Simulation summary

Formula	Space group	Case	Theory	Remark	Result
L12 InAg$_{3}$	-	substitutional Cu impurity at the In site ($\mathrm{Cu_{In}}$), 1 in 8	DFT-r2SCAN	-	DOS within ~0.4 eV of E$_{F}$ 0.285 states/eV per atom
BiSnAg(10-11) surface	R-3m, No. 166	11.5 Å film	DFT-r2SCAN	-	DOS within ~0.2 eV of E$_{F}$ 0.399 states/eV per atom
YbBi2O4I	P4/mmm	neutral O vacancy, 32-atom cell, from the pure elements	DFT-r2SCAN	doubtful	formation enthalpy 2.20 eV
Hf$_{4}$CN	Cmmm, No. 65	-	DFT-r2SCAN	-	DOS within ~0.2 eV of E$_{F}$ 0.407 states/eV per atom